First-principles data

formula; space group; system; method; remark; result
ferroelectric LiTaO3; R3c; +2.4% biaxial strain in the (11-20) plane; PET-OMAD-S (machine-learned potential); -; "energy relative to the unstrained cell 10.29 meV/atom; mean in-plane stress, positive in tension 6.232 GPa"
In₆P₅As; Pm; (001) biaxial strain, ε∥ = +3%, ε⊥ = 0; PBEsol; -; "energy relative to the unstrained cell 20.82 meV/atom; mean in-plane stress, positive in tension 3.966 GPa"
Ba4SrZr5O15; Cmmm; +0.75% biaxial strain in the (001) plane; PBE; -; "energy relative to the unstrained cell 1.700 meV/atom; mean in-plane stress, positive in tension 2.383 GPa"
NaAgClBr; R3m; +1.5% biaxial strain in the (0001) plane; RPBE; -; "energy relative to the unstrained cell 1.147 meV/atom; mean in-plane stress, positive in tension 0.442 GPa"
wurtzite beryllium telluride; P6₃mc; uniaxial ε_[11-20] = +1.5%, ε⊥ = 0; SCAN; -; "energy relative to the unstrained cell 1.843 meV/atom; uniaxial stress, positive in tension 1.744 GPa"
ordered Mg₀.₂₅Zn₀.₇₅O; P-4m2; uniaxial ε_[110] = +4.5%, ε⊥ = 0; PBEsol; doubtful; energy relative to the unstrained cell 12.14 meV/atom
Pt2Pd2GeSi3; Pm; -2.25% uniaxial strain along [010], other dimensions held; SevenNet-l3i5 (machine-learned potential); -; "energy relative to the unstrained cell 3.997 meV/atom; uniaxial stress, positive in tension -3.742 GPa"
ordered SrZr₀.₅Ti₀.₅O₃; I4/m; +1% [001] uniaxial strain; PET-MAD-S 1.6 (machine-learned potential); -; "energy relative to the unstrained cell 1.005 meV/atom; uniaxial stress, positive in tension 2.523 GPa"
W₃GeSi₅; Fmm2; -1% [001] uniaxial strain; PBE; -; "energy relative to the unstrained cell 2.069 meV/atom; uniaxial stress, positive in tension -4.774 GPa"
BaSrHf2O6; Fm-3m; +1.5% biaxial strain in the (001) plane; PET-OMAD-S (machine-learned potential); -; "energy relative to the unstrained cell 7.116 meV/atom; mean in-plane stress, positive in tension 5.254 GPa"
GeSi₂O₆; C2; (001) biaxial strain, ε = +0.5%; rigid-ion Morse (force field); -; "energy relative to the unstrained cell 0.153 meV/atom; mean in-plane stress, positive in tension 0.369 GPa"
Ni₃CoSi₄; R3; (0001) biaxial strain, ε = -1.5%; MACE-MPA-0 (machine-learned potential); -; "energy relative to the unstrained cell 5.084 meV/atom; mean in-plane stress, positive in tension -5.043 GPa"
SnHfSiO6; P2; +3% uniaxial strain along [010]; LDA; -; "energy relative to the unstrained cell 2.084 meV/atom; uniaxial stress, positive in tension 1.212 GPa"
ScGe2NbO6; Amm2; -3% biaxial strain in the (001) plane; PET-MAD-S 1.6 (machine-learned potential); -; "energy relative to the unstrained cell 14.79 meV/atom; mean in-plane stress, positive in tension -5.877 GPa"
TaNb5N6; C2/m; -1% biaxial strain in the (001) plane; PET-MAD-S 1.6 (machine-learned potential); -; "energy relative to the unstrained cell 3.932 meV/atom; mean in-plane stress, positive in tension -5.874 GPa"
ordered Mg₀.₇₅Zn₀.₂₅O; C2/m; (001) biaxial strain, ε = -1.2%; PET-OMAD-S+D3(BJ) (machine-learned potential); -; "energy relative to the unstrained cell 3.101 meV/atom; mean in-plane stress, positive in tension -4.535 GPa"
zinc-blende GaAs; F-43m; +2% biaxial strain in the (001) plane; PBE; -; "energy relative to the unstrained cell 5.780 meV/atom; mean in-plane stress, positive in tension 1.903 GPa"
V₄SrNa₂O₁₂; P4/nbm; uniaxial ε_[110] = +3%, ε⊥ = 0; MACE-MPA-0 (machine-learned potential); -; "energy relative to the unstrained cell 2.902 meV/atom; uniaxial stress, positive in tension 1.968 GPa"
tantala; Pmm2; +0.8% [010] uniaxial strain; PBE; -; "energy relative to the unstrained cell 0.407 meV/atom; uniaxial stress, positive in tension 1.531 GPa"
GaAlAs2; P3m1; +2% biaxial strain in the (0001) plane, other dimensions held; SevenNet-0+D3(BJ) (machine-learned potential); -; "energy relative to the unstrained cell 8.914 meV/atom; mean in-plane stress, positive in tension 2.972 GPa"
ordered PtRuGe₀.₅Si₁.₅; Pm; (001) biaxial strain, ε = +1.5%; r2SCAN; -; "energy relative to the unstrained cell 6.409 meV/atom; mean in-plane stress, positive in tension 4.670 GPa"
AgNa₃O; Pm-3m; (001) biaxial strain, ε∥ = -2.4%, ε⊥ = 0; PBEsol; -; "energy relative to the unstrained cell 6.232 meV/atom; mean in-plane stress, positive in tension -2.091 GPa"
alumotantite (aluminum tantalate); -; uniaxial ε_[010] = +2%, ε⊥ = 0; PBEsol; -; "energy relative to the unstrained cell 4.717 meV/atom; uniaxial stress, positive in tension 7.917 GPa"
ordered Ge₀.₂₅Si₀.₇₅C; Cm; +4.5% shear, axes [001] and [010]; GFN1-xTB (tight binding); -; "energy relative to the unstrained cell 9.519 meV/atom; shear stress 5.869 GPa"